Simulation summary

mBEEF run on Y₃Rh₂Sn in P4/mmm, tetragonal, (110) surface, slab thickness = 9.5 Å (remark: doubtful: it includes the strain energy of another functional's geometry) finished: E_surf = 1.1 J/m^2
HSE06 run on RhIn₂ in Fm3̄m, cubic, (111) surface, slab thickness = 10.9 Å (remark: doubtful: it includes the strain energy of another functional's geometry) finished: E_surf = 0.9 J/m^2
LDA run on CaMgYZn in P4mm, (110) surface, 10.1 Å film (remark: doubtful: it includes the strain energy of another functional's geometry) finished: E_surf = 0.9 J/m^2
HISS run on Ca₂HfPbO₆ in P2₁/c, monoclinic, (010) surface, slab thickness = 5.8 Å (remark: doubtful: it includes the strain energy of another functional's geometry) finished: E_surf = 1.2 J/m^2
PET-OMAD-S (machine-learned potential) run on Al₅P₃Sb₂ in Imm2, orthorhombic, (100) surface, slab thickness = 4.1 Å finished: E_surf = 0.7 J/m^2
r2SCAN run on Cd₄SSe₂Te in I4̄2m, tetragonal, (100) surface, slab thickness = 15.3 Å (remark: doubtful: the cell's symmetry or starting geometry may have kept it from a lower structure) finished: E_surf = 0.7 J/m^2
PET-MAD-S 1.6 (machine-learned potential) run on PtAgBi₆ in R3̄, rhombohedral, (112̄0) surface, slab thickness = 7.0 Å finished: E_surf = 0.3 J/m^2
HSE06 run on Ti5PtZn2 in I4/mmm, (100) surface, 3.8 Å film (remark: doubtful: it includes the strain energy of another functional's geometry) finished: E_surf = 1.8 J/m^2
LDA run on TaV2Si6 in C222, (001) surface, 6.4 Å film (remark: doubtful: it includes the strain energy of another functional's geometry) finished: E_surf = 2.6 J/m^2
r²SCAN+SOC run on TaMoAs₂ in P3̄m1, trigonal, (101̄0) surface, slab thickness = 5.7 Å finished: E_surf = 1.2 J/m^2
r2SCAN run on BeCdSe₂ in I4̄2d, tetragonal, (110) surface, slab thickness = 4.0 Å finished: E_surf = 0.4 J/m^2
r²SCAN+SOC run on ScAuZnIn in F-43m, (110) surface, 11.7 Å film (remark: doubtful: it includes the strain energy of another functional's geometry) finished: E_surf = 0.9 J/m^2
HSE06 run on MgNiIn in Pnma, orthorhombic, (100) surface, slab thickness = 8.5 Å (remark: doubtful: it includes the strain energy of another functional's geometry) finished: E_surf = 1.1 J/m^2
PET-MAD-S 1.6 (machine-learned potential) run on Ti3Ru4Zn in R-3m, (11-20) surface, 10.7 Å film finished: E_surf = 2.6 J/m^2
r²SCAN+D3(BJ)+SOC run on SrCaAuAl in Amm2, orthorhombic, (110) surface, slab thickness = 6.2 Å (remark: doubtful: it includes the strain energy of another functional's geometry) finished: E_surf = 0.8 J/m^2
HSE06 run on Ti₃MoC₄ in I4/mmm, tetragonal, (100) surface, slab thickness = 8.6 Å (remark: doubtful: it includes the strain energy of another functional's geometry) finished: E_surf = 1.6 J/m^2